tetragonal V2Hg2OF6 (space group I41/amd) by r2SCAN -> net moment 0.00 μB/atom
K4BeAs2 (space group R-3m) by HSE06@PBE -> calculated band gap 1.58 eV
W3MoCrN5 (space group P3m1), -0.5% uniaxial strain along [0001] by PBEsol -> lattice constant a 2.827 Å, lattice constant c 13.95 Å, density 13.23 g/cm³, mean distance to the nearest neighbour 2.131 Å, shortest distance from W to its first shell of neighbours 2.129 Å, longest distance from W to its first shell of neighbours 2.195 Å
monoclinic SiO2 (space group C2), ε = -3% along [010], all other strain components zero by PBE+D3(BJ) -> calculated band gap 5.83 eV; vs experimental value: unstrained SiO2 (phase not stated): band gap = 9.0 eV (indirect)
tetragonal Al8Cu4Y (space group I4/mmm) by PET-MAD-S 1.6 (machine-learned potential) -> energy of formation -0.34 eV/atom
SnSeTe, 2D form by PBEsol -> density of states within about 0.2 eV of the Fermi level 0.626 states/eV per atom
γ-TaNO, ε_biax = +1.6% in the (001) plane, all other strains zero by PBEsol -> energy relative to the unstrained cell 11.37 meV/atom, mean in-plane stress, positive in tension 8.500 GPa
Al3In (space group I4/mmm), +1% biaxial strain in the (001) plane by PET-OMat-S (machine-learned potential) -> lowest optical phonon at the zone centre (negative if imaginary) 123.6 cm⁻¹